First-principles data

Within B3LYP-D4/C-PCM, the oxidation of the Ge–Si bond in the SiGe cluster model Ge(SiH3)(OH)2-SiH3 by HO2⁻ in water (with 2 extra water molecules treated explicitly, 1 mol L⁻¹ etchant, oxidation via a multistep mechanism) (remark: this method missed its lab check; ωB97M-V's barriers for Ge and SiGe are far above those from measured etch rates) is found to have a Gibbs energy rise at 25 °C (between the two points that set ωB97M-V's barrier) of 53.9 kJ/mol. the elementary step HCOOH* → COOH* + H* on Br-covered Mo(321) with 6.3 preadsorbed Br atoms per nm² (slab area 1.11 × 10⁻¹⁴ cm² per cell) was studied in optB88-vdW//rev-vdW-DF2 (remark: the same calculation in rev-vdW-DF2 missed its lab check on clean surfaces' barriers; any barrier to entering the layer is left out), where its energy of the transition state relative to the gas-phase reactant equals -0.45 eV. Within rev-vdW-DF2, the band of the O-H stretch of weakly hydrogen-bonded OH bonded to Si (the higher in wavenumber of 2 such; one mode per cell) at the reacting site after the step O-H* + RuCpEt(CO)2 → O-Ru(C5H5)(CO)2* + C2H6 on α-cristobalite SiO2(101) with a single-silanol density of 4.9 nm⁻² (computational cell 1.6 nm² in area) (remark: the product may have lower forms) is found to have a mean length of the stretching bonds of 0.971 Å. Within binary-encounter-Bethe (BEB) theory on G0W0 levels//ωB97X-D3(BJ), gaseous InCl(OH) (name: chloro(hydroxo)indium) (remark: not checked against measurements) is found to have a total electron-impact ionization cross section at 10 eV of 0.0893 Å², a total electron-impact ionization cross section at 12 eV of 0.421 Å², a total electron-impact ionization cross section at 15 eV of 1.77 Å², a total electron-impact ionization cross section at 20 eV of 3.90 Å², a total electron-impact ionization cross section at 30 eV of 6.67 Å² and a total electron-impact ionization cross section at 50 eV of 9.20 Å². B on Si's site near the interface of Si3N4 on Si(001) (0.7 Å into the Si from interface 1) was studied in HISS (remark: one site in one model; includes a wider rearrangement of the stack; the same calculation in HSE06 missed its lab check), where its transition level above valence band of Si (+1/0) equals 0.50 eV and its transition level above valence band of Si (0/-1) equals 0.75 eV. Within ωB97M-V//r²SCAN+rVV10, the reaction GeH4(g) → GeH3* + H* (dissociative adsorption; GeH3 goes to the Ga atom and H to the As atom) at two bonded surface atoms (bare Ga and bare As) on unpassivated clean GaAs(110) surface (slab model with a 1.35 nm² lateral cell) (remark: r2SCAN+rVV10 missed its lab check on barriers) is found to have an activation barrier (from the adsorbed state) of 1.47 eV, a transition-state energy (relative to the separated reactants) of 1.08 eV, a reverse barrier of 1.18 eV and an overall barrier (largest rise from any state to a later one) of 1.47 eV. cyclo[CH2CH2CH2CHCH]* on Al-terminated Ni2Al3(10-11) was studied in RPBE//rev-vdW-DF2 (remark: the same calculation in rev-vdW-DF2 missed its lab check on binding energies), where its harmonic free energy of adsorption at 10 Pa (200 °C) equals 0.54 eV, its harmonic free energy of adsorption at 10 Pa (300 °C) equals 0.81 eV and its harmonic free energy of adsorption at 10 Pa (400 °C) equals 1.08 eV. Within LDA on r²SCAN+rVV10 geometries, the W(110)/wz-Al0.67Sc0.33N(0001)/W(110) heterostructure under short-circuit conditions (8 cation planes thick, ordered alloy with zigzag chains of the rarer cation, bcc W strained to fit the film, abrupt single-domain model, with 1/3 N added for each outermost cation at its top interface, polarized away from the top interface) (remark: the same calculation in HSE06 missed its lab check) is found to have an electron barrier (interface that the polarization points away from) of 0.94 eV, an electron barrier (interface that the polarization points toward) of 1.16 eV, a hole barrier (interface that the polarization points away from) of 1.85 eV and a hole barrier (interface that the polarization points toward) of 1.62 eV. the reaction [Fe(H3SiO4)(H2O)5]⁺(aq) ⇌ [Fe(H3SiO4)(OH)(H2O)4](aq) + H⁺(aq) (ligand, in any protonation state: silicate) was studied in PBE0-D3(BJ)/SMD//B3LYP-D4 with 12 explicit outer waters (remark: the same calculation in ωB97M-V/SMD missed its lab check; the method's mean absolute error on like measurements is 2.2 log units), where its pKa at 25 °C equals 7.2. Within r²SCAN with a full core hole, an O atom (of a hydroxyl; neighbours Zn at 2.13 Å (which has 4 O), In at 2.24 Å (6 O), In at 2.40 Å (5 O); H at 0.990 Å; 0.99 Å from the defect) at interstitial H (charge +1; as a hydroxyl; nearest metals Zn at 2.2 Å, In at 2.6 Å, In at 2.7 Å, In at 2.7 Å and In at 2.9 Å) in non-crystalline In-Zn oxide of metal composition In:Zn = 1:1 (remark: such values missed their lab check; a learned potential made the glass) is found to have a shift of the onset of the O K-edge absorption (relative to the same atom without the defect) of 1.67 eV and a shift of the centroid of the O K-edge absorption (relative to the same atom without the defect) of 0.78 eV. Within DFT-r2SCAN, an O atom (bonded to 3 Ga; 3.12 Å from the defect) at an O vacancy (charge 0; the missing O was bonded to 3 Ga; nearest metals Ga at 1.5 Å, Ga at 1.6 Å, Ga at 2.1 Å, Ga at 3.2 Å and Ga at 3.4 Å) in amorphous Ga2O3 (remark: not checked against measurements; a learned potential made the glass; with the core hole its sign may differ) is found to have an initial-state O 1s binding-energy shift (relative to its element's mean in the defect-free film) of -0.61 eV and an initial-state O 1s binding-energy shift (relative to the same atom without the defect) of 0.01 eV. an added argon atom in amorphous TiSi (in one cell, at the most stable site, with nearby atoms Ti 2.50, Ti 2.67, Si 3.13 Å away) was studied in DFT-r2SCAN (remark: a most stable site has a host atom moved to another place, and a lower one may have been missed; a learned potential made the glass), where its Bader charge of Ar equals -0.16 e, its rough partial volume of Ar equals 45.8 Å³ and its largest displacement of a host atom (one of Si) equals 1.84 Å. Within binary-encounter-Bethe (BEB) theory on G0W0 levels//ωB97X-D3(BJ), gaseous MgH(NMe2) (name: (dimethylamido)hydridomagnesium) (remark: not checked against measurements) is found to have a total electron-impact ionization cross section at 50 eV of 12.1 Å², a total electron-impact ionization cross section at 70 eV of 12.4 Å², a total electron-impact ionization cross section at 100 eV of 11.8 Å², a total electron-impact ionization cross section at 200 eV of 9.04 Å², a total electron-impact ionization cross section at 500 eV of 5.17 Å² and a total electron-impact ionization cross section at 1000 eV of 3.10 Å². An In atom (bonded to 6 O; 2.80 Å from the defect) at interstitial H (charge -1; as a hydroxyl; nearest metals Zn at 2.5 Å, Zn at 2.6 Å, In at 2.8 Å, Ga at 3.0 Å and In at 3.2 Å) in amorphous phase of In-Ga-Zn-O with 2:1:3 cation stoichiometry was studied in HSE06 on r²SCAN geometries (remark: such values missed their lab check, which had only other elements; a learned potential made the glass; it may ionize in a larger cell; metals trap two of the electrons, and in HSE06 such forms are almost never as stable as charge +1; includes a lasting rearrangement of the glass; the sign means little, as η is near 1), where its quadrupole coupling C_Q of ¹¹⁵In equals -207 MHz. the reaction of H3PO4 with the titanium silicate model compound TiF3-OSi(OH)3 to break the Ti–O bond under aqueous conditions (microsolvated by 3 extra waters, 1 mol/L etchant, metal binds the entering ligand first) was studied in ωB97M-V/SMD//B3LYP-D4 (remark: this method missed its lab check; includes the metal's uptake of water; the metal may hold too few waters; forms with a further bridge, which can be much lower, were left out), where its Gibbs energy of the product complex relative to the separated reactants (25 °C) equals -43.7 kJ/mol. Within DFT-r2SCAN, an O atom (bonded to 2 Ga and 1 Zn; 3.82 Å from the defect) at an O vacancy (charge +2; the missing O was bonded to 1 In, 1 Ga and 1 Zn; nearest metals Ga at 2.4 Å, Zn at 2.6 Å, In at 2.6 Å, Ga at 2.8 Å and Ga at 2.9 Å) in amorphous phase of In-Ga-Zn-O with 1:4:1 cation stoichiometry (remark: such values missed their lab check; a learned potential made the glass) is found to have a quadrupole coupling C_Q of ¹⁷O of 5.63 MHz and a field-gradient asymmetry η of 0.50. the surface dissociation step CH2N* + * → HCN* + H* on Al/Ru-terminated RuAl(110) was studied in RPBE//rev-vdW-DF2 (remark: not checked against measurements), where its reaction energy (each species adsorbed separately) equals -0.22 eV. Within r²SCAN+rVV10, magnesium and tantalum co-doped Hf0.5Zr0.5O2, antipolar orthorhombic phase (Pbca), at 3.12% and 6.25% of cation sites, respectively (cell and ions relaxed to zero stress, single Zr15Hf14Ta2MgO64 SQS cell) is found to have a mean Bader charge of Ta of 3.04 e, a mean Bader charge of Hf of 2.73 e, a mean Bader charge of Zr of 2.69 e, a mean Bader charge of Mg of 1.78 e and a mean Bader charge of O of -1.35 e. Within ωB97M-V/SMD//B3LYP-D4, the aqueous oxidation of the Ge-Ge bond of GeH2-Ge on an edge of a ten-atom cage cut from germanium and capped with H, as on a (100) face (a cluster model of germanium) by H2O2 (+3 explicit H2O, 1 M etchant, 1-step oxidation) (remark: this method missed its lab check; probably too high, as this functional overestimates saddles with a long O-O bond) is found to have an electronic energy of the transition state relative to the separated reactants (2 Ge-O bonds form, Ge-Ge breaks, O-O breaks and H transfer) of 122.2 kJ/mol. Within rev-vdW-DF2, an ordered monolayer of the aminosilane C16H37NSi (O-H* + R-SiMe2(NMe2) → O-SiMe2R* + HNMe2, R = dodecyl) on Si(111), with one OH on each top Si atom (coverage 2.61 molecules nm⁻², 1 per surface cell) (remark: this kind of calculation missed its lab check; such changes were mostly too negative) is found to have a change in work function on coating (the step in the vacuum level, with no band bending) of -0.19 eV. An O atom (bonded to 1 In and 2 Ga; 2.88 Å from the defect) at an O vacancy holding two H (charge 0; as two H on metals; the missing O was bonded to 2 Ga and 1 Zn; nearest metals Ga at 1.7 Å, Zn at 2.6 Å, Ga at 2.6 Å, Ga at 3.1 Å and Ga at 3.1 Å) in amorphous phase of In-Ga-Zn-O with 1:2:1 cation stoichiometry was studied in LAK on r²SCAN geometries (remark: such values missed their lab check; a learned potential made the glass; includes a lasting rearrangement of the glass), where its quadrupole coupling C_Q of ¹⁷O equals 4.72 MHz. Within HSE06-D3(BJ)//r²SCAN+rVV10, the reaction CH3Cl(g) → CH3* + Cl* (dissociative adsorption) at two neighbouring atoms of a step's edge (bare C and bare C) on 4H-polytype SiC, (0001) surface with bilayer steps, remaining dangling bonds terminated by H (slab model with a 2.62 nm² lateral cell) (remark: r2SCAN+rVV10 missed its lab check on barriers; a higher saddle may lie on the way; a spin crossing wasn't calculated) is found to have an activation barrier (from the adsorbed state) of 1.37 eV, a transition-state energy (relative to the separated reactants) of 1.05 eV, a reverse barrier of 4.04 eV and an overall barrier (largest rise from any state to a later one) of 1.37 eV. Within DFT-HSE06, Cl on O's site next to Ta on Zr's site in monoclinic ZrO2 (space group P21/c) (charge 0, spin 1, on the O site with 3 Zr at a mean 2.09 Å, about C1 symmetry, nucleus: Zr with 6 O at 2.03 to 2.26 Å and 1 Cl at 2.61 Å, 3.63 Å from the atom with the most spin) (remark: hardly checked against measurements for such a metal; the isotropic part is numerically unsure by about 3 MHz; the isotropic part lacks core polarization) is found to have an isotropic ⁹¹Zr hyperfine coupling a of -4.94 MHz. Within detailed balance with unit sticking on RPBE//rev-vdW-DF2, the NiCl2–NiSi(010) adsorption system (nickel/silicon surface termination, Miller indices in the b < a < c setting) (remark: the same calculation in rev-vdW-DF2 missed its lab check on binding energies; some starts fell apart, so it may be short-lived) is found to have a log10 of the desorption rate constant in s⁻¹ (200 °C) of -10.7, a log10 of the desorption rate constant in s⁻¹ (300 °C) of -5.9 and a log10 of the desorption rate constant in s⁻¹ (400 °C) of -2.5. Within r²SCAN ΔSCF on r²SCAN+rVV10 geometries, a C atom (in a molecule with no bond to the surface; bonded to 2 C and 2 Co) of intact adsorbed dicobalt hexacarbonyl tert-butylacetylene on hydroxylated α-Al2O3(0001) (15.3 bridging OH/nm²) (surface coverage 0.73 nm⁻²) (remark: its lab check passed, but had no case like this) is found to have a core-level C 1s binding energy (from the vacuum level of the adsorbate-free surface, calibrated to one measured line) of 289.41 eV. the aqueous cleavage of the Si-O bond of SiH(CH3)2-OSiH3 (a cluster model of a silylated oxide or low-k film) by acid hydrolysis with H3O⁺ (3 further explicit waters, etchant at 1 mol/L, associative path) was studied in LC-ωPBE-D3(BJ)/SMD//B3LYP-D4 (remark: this method missed its lab check; the change with temperature is unreliable; probably too high, as the hydronium must stay beside the bond), where its log10 of the Eyring rate per bond in s⁻¹ (80 °C, 1 mol/L of etchant) equals -1.6 and its log10 of the Eyring rate per bond in s⁻¹ (160 °C, 1 mol/L of etchant) equals -0.6. the neutral hydrolysis of the B–O bond of the borosilicate glass model cluster B(OH)2–OSi(OH)3 in water (associative pathway in pure water, 4 extra explicit H2O) was studied in PBE0-D3(BJ)/SMD//B3LYP-D4 (remark: this method missed its lab check), where its Gibbs energy barrier at 25 °C (largest rise from the reactants or any minimum reached first) equals 49.5 kJ/mol and its log10 of the Eyring rate per bond in s⁻¹ (25 °C, in pure water) equals 4.1. The band of the up-and-down vibration of H bonded to three Ru (one mode per cell) at the reacting site after the step NH2* → NH* + H* (earlier: NH2 is adsorbed alone) on clean (0001) surface of ruthenium (computational cell 1.0 nm² in area) was studied in r²SCAN+rVV10 (remark: not checked against measurements; the product may have lower forms), where its infrared intensity (per cell, field normal to the surface) equals 0.3 km/mol. Within LAK on r²SCAN geometries, an O atom (bonded to 1 In and 3 Zn; 2.93 Å from the defect) at an O vacancy (charge +2; the missing O was bonded to 1 In and 3 Zn; nearest metals Zn at 2.0 Å, Zn at 2.1 Å, Zn at 2.5 Å, In at 2.8 Å and In at 2.9 Å) in non-crystalline In-Zn oxide of metal composition In:Zn = 1:2 (remark: such values missed their lab check; a learned potential made the glass; includes a lasting rearrangement of the glass) is found to have a quadrupole coupling C_Q of ¹⁷O of -2.38 MHz. The reaction Co* + Hhfac(g) → Co(hfac)(g) + 0.5 H2(g) at the added Co atom (originally bonded to 3 Co) on Co(0001) (one adatom) (periodic surface cell, 1.31 nm² in area) was studied in r²SCAN+rVV10 (remark: not checked against measurements), where its overall reaction energy per atom removed equals 1.71 eV. Within DFT-HSE06, Rh on Pb's site in tetragonal PbTiO3 (space group P4mm) is found to have a distance from the Rh atom to its nearest neighbour, O (charge +1) of 1.95 Å, a displacement of the Rh atom from the lattice site (charge +1) of 1.04 Å, a distance from the Rh atom to its nearest neighbour, O (charge 0) of 2.01 Å, a displacement of the Rh atom from the lattice site (charge 0) of 1.64 Å, a distance from the Rh atom to its nearest neighbour, O (charge -1) of 2.03 Å and a displacement of the Rh atom from the lattice site (charge -1) of 1.54 Å. interstitial hydrogen in amorphous indium scandium oxide (In:Sc = 5:1) (q = -1, H bound to 3 In at 1.99/2.05/2.17 Å, closest H···O contact 2.52 Å) was studied in DFT-r2SCAN (remark: a learned potential made the glass; this method's wavenumbers just missed their lab check), where its highest harmonic wavenumber of H equals 1184 cm-1 and its Bader charge of H equals -0.50 e.